{"formula": "RhCoAl2", "sg": "P4/mmm", "case": "Cu(Rh), 1 in every 8 substituted", "xc": "MACE-MPA-0 (machine-learned potential)", "substitution energy [eV]": 1.73}
{"formula": "MoVS4", "sg": "P-3m1", "xc": "r²SCAN", "density of states within about 0.4 eV of the Fermi level [states/eV per atom]": 0.146, "spin polarisation near the Fermi level [%]": -34.23, "largest spin moment on one atom [μB]": 0.961}
{"formula": "Ba2IrO4", "sg": "I4/mmm", "case": "neutral Va(O) (next to 2 Ir), 35-atom cell, μi = μi(pure element)", "xc": "r²SCAN", "formation energy [eV]": 3.47}
{"formula": "B1 KH", "case": "(001) face, slab thickness = 11.2 Å", "xc": "HSE06", "remark": "doubtful: the cell, or its vacuum, may be too small for this result", "calculated band gap [eV]": 3.79}
{"formula": "PtSTe", "sg": "P-3m1", "case": "Cl(Te), 1 in every 8 substituted", "xc": "PBE+D3(BJ)", "remark": "doubtful: it relaxed to a cell whose proportions differ from the given one's by over 8%", "substitution energy [eV]": 0.07}
{"formula": "Ba2CuO3", "sg": "Immm", "xc": "r²SCAN", "remark": "doubtful: it includes the strain energy of another functional's geometry", "formation energy [eV/atom]": -2.22}
{"formula": "Be24HfMn", "sg": "C2/m", "xc": "PBEsol", "remark": "doubtful: it includes the strain energy of another functional's geometry", "formation energy [eV/atom]": -0.09}
{"formula": "NbCoSn", "sg": "I-4m2", "case": "neutral O interstitial, under -1.5% of biaxial strain in the (001) plane, 24-atom cell, from the pure elements", "xc": "PBE", "remark": "doubtful: it includes the strain energy of another functional's geometry", "formation energy [eV]": 0.16}